Calculated properties

LaCuSe2 (space group P21/c, #14), F substitutional on Se (F_Se), 4e site at (0.09, 0.72, 0.5), most favorable growth conditions for the defect by r2SCAN with HSE06 band edges => E_form at the VBM (q = +1) 0.69 eV, E_form at the VBM (q = 0) 2.40 eV, E_form at the VBM (q = -1) 4.35 eV
Ti0.5Zr0.5S3 (space group P21/m), random alloy by HSE06 => calculated energy gap 1.51 eV
Cd2SnSiAs4 (space group I-4), Dy on Cd's site, site 2c at 0 0.5 0.25, in the growth that favours it most by r2SCAN+rVV10 with HSE06 band edges => formation energy with the Fermi level at midgap 1.56 eV
leiteite zinc metaarsenite, Cl substitutional on O (Cl_O), Wyckoff position 4e at (0.01, 0.23, 0.81) by r2SCAN+rVV10 with HSE06 band edges => (1+/0) charge transition level above the VBM 3.15 eV, (1+/0) charge transition level below the CBM 1.70 eV, (0/1-) charge transition level above the VBM 3.39 eV, (0/1-) charge transition level below the CBM 1.46 eV